Computed values

Within HISS, interstitial N in bixbyite In2O3 (Ia-3) (net spin 1 μB at charge +4 and 0 μB at charge +3, in a metastable form at charge +3) (remark: the same atoms are lower as another defect; such values missed their lab check) is found to have an Eem for electron capture at q = +4 (vertical, if radiative) of 0.62 eV. Within r2SCAN meta-GGA, Au_{Ga} in beta-Ga2O3 (No. 12) (Ga site surrounded by 6 O atoms averaging 2.00 Å away, m_tot(q = +1) = 1 μB, m_tot(q = 0) = 0 μB) (remark: such energies were too low in their lab check) is found to have an Eem for electron capture at q = +1 (vertical, if radiative) of 0.54 eV and a Franck-Condon photoionization energy for electron release from charge 0 of 2.62 eV. Al on Hf's site in HfO2 (Pca21) (net spin 2 μB at charge +1 and 1 μB at charge 0) was studied in HISS (remark: the same atoms are lower as another defect; such values missed their lab check), where its Eem for electron capture at q = +1 (vertical, if radiative) equals 4.47 eV and its optical ionization energy (vertical) for hole detrapping from charge +1 equals 2.50 eV. Within HISS, the (v_{C}–P_{C}) defect complex in 4H-SiC (at the h site of C and the k site of C, spin moment 0 μB in charge state +1 and 1 μB in charge state 0) (remark: one charge is never the lowest (negative U); such values missed their lab check) is found to have an Eem for electron capture at q = +1 (vertical, if radiative) of 0.45 eV, a Franck-Condon photoionization energy for electron release from charge 0 of 1.73 eV, an Eem for hole capture at q = 0 (vertical, if radiative) of 1.95 eV and an optical ionization energy (vertical) for hole detrapping from charge +1 of 3.23 eV. S_{C} in diamond (C) (total magnetic moment 1 μB for q = +1 and 0 μB for q = 0) was studied in r2SCAN meta-GGA (remark: such energies were too low in their lab check), where its Eem for electron capture at q = +1 (vertical, if radiative) equals 0.71 eV, its Franck-Condon photoionization energy for electron release from charge 0 equals 1.61 eV, its Eem for hole capture at q = 0 (vertical, if radiative) equals 2.75 eV and its optical ionization energy (vertical) for hole detrapping from charge +1 equals 3.65 eV. The (v_{Si}–P_{Ge}) defect complex in zinc blende Si0.5Ge0.5 (ordered compound, not a random alloy, M_tot(q = 0) = 1 μB, M_tot(q = -1) = 2 μB) was studied in HSE06 hybrid DFT (remark: the spin is unsure; such energies were too low in their lab check), where its Eem for electron capture at q = 0 (vertical, if radiative) equals 0.45 eV, its Franck-Condon photoionization energy for electron release from charge -1 equals 0.77 eV, its Eem for hole capture at q = -1 (vertical, if radiative) equals 0.32 eV and its optical ionization energy (vertical) for hole detrapping from charge 0 equals 0.65 eV. N_{O} in anatase TiO2 (No. 141) (net spin moment: 2 μB for charge +3, 1 μB for charge +2, metastable defect configuration for charge +2) was studied in HSE06 hybrid DFT (remark: one charge is never the lowest (negative U); the host also self-traps holes; such energies were too low in their lab check), where its Eem for hole capture at q = +2 (vertical, if radiative) equals 0.72 eV and its optical ionization energy (vertical) for hole detrapping from charge +3 equals 3.49 eV. Ga_{Ge} in argutite (GeO2) (total magnetic moment 1 μB for q = 0 and 0 μB for q = -1) was studied in HSE06 hybrid DFT (remark: such energies were too low in their lab check), where its Eem for electron capture at q = 0 (vertical, if radiative) equals 2.21 eV and its optical ionization energy (vertical) for hole detrapping from charge 0 equals 1.56 eV. Within HISS, Fe_{Zr} in monoclinic ZrO2 (total magnetic moment 6 μB for q = +2 and 5 μB for q = +1) (remark: such values missed their lab check) is found to have an Eem for electron capture at q = +2 (vertical, if radiative) of 3.87 eV. The (P_{N}–Ca_{Ga}) defect complex in wurtzite GaN (total magnetic moment 1 μB for q = 0 and 0 μB for q = -1) was studied in r2SCAN meta-GGA (remark: the pair isn't bound at some charges; such energies were too low in their lab check), where its Eem for electron capture at q = 0 (vertical, if radiative) equals 1.22 eV, its Franck-Condon photoionization energy for electron release from charge -1 equals 2.10 eV, its Eem for hole capture at q = -1 (vertical, if radiative) equals 0.26 eV and its optical ionization energy (vertical) for hole detrapping from charge 0 equals 1.15 eV.